According to r²SCAN+rVV10, Tl3Mn2NpSe6 (C2/m) has a V/N of 25.6 Å^3/atom.

According to r²SCAN, tetragonal Sr2MnRh4Sb3 (P-4m2) has a V/N of 21.2 Å^3/atom.